formula; space group; case; theory; remark; result
orthorhombic N7 P1 Ti5 Zr3; #21; pair arrangement: intermediate; DFT-PBEsol; -; N(E) within ~0.4 eV of E_F 0.450 states/eV per atom
CoPt3; Pm-3m; Pd substituting for Pt, 1 in 24; r2SCAN+rVV10; -; "N(E) within ~0.4 eV of E_F 0.788 states/eV per atom; spin polarization near E_F -18.18 %; net magnetic moment of the simulation cell (spin only) 23.56 μB; highest spin magnetic moment among all atomic sites 2.278 μB"
(101) tetragonal ordered Hf₂Ge₀.₅Si₀.₅ surface; #124; 6.1 Å thick; DFT-HSE06; doubtful: it includes the strain energy of another functional's geometry; surface energy σ 2.26 J m⁻²
Mn2VCr3W2O16; Imm2; -; DFT-r2SCAN; "not the ground state; doubtful: the average over energy may be far from the value at the Fermi level itself, and can even change the other way"; N(E) within ~0.4 eV of E_F 0.218 states/eV per atom
(110) monoclinic Co4 Fe1 Ge1 surface; #12; 12.6 Å thick; HISS; -; "N(E) within ~0.2 eV of E_F 0.181 states/eV per atom; spin polarization near E_F 9.29 %; highest spin magnetic moment among all atomic sites 3.266 μB"
CaNiSb2; P4/nmm; -; DFT (LDA); doubtful: it includes the strain energy of another functional's geometry; ΔE_f -0.60 eV atom⁻¹
Ca2TiRh4As3; P-4m2; Pb substituting for As (4-fold site), 1 in 9; DFT (LDA); -; N(E) within ~0.4 eV of E_F 0.655 states/eV per atom
monoclinic Ba1 Ca1 Pb1 Se4 Sr1; #10; -; PBEsol+D3(BJ); doubtful: it includes the strain energy of another functional's geometry; energy relative to the composition-weighted average of Sr₂CaPbSe₄ and Ba₂CaPbSe₄ in their P2/m forms 16.16 meV atom⁻¹